First-principles data

1. CsAlSiO4 (space group No. 30): SevenNet-l3i5 (machine-learned potential) G_VRH 29.89 GPa, Hill-averaged Young's modulus 76.11 GPa, highest zone-center phonon frequency of the computed cell 1122 cm⁻¹, energy difference ΔE with respect to the Pna21 ordered configuration 88.14 meV atom⁻¹, νH 0.273, longitudinal acoustic velocity (polycrystalline average) 5.240 km/s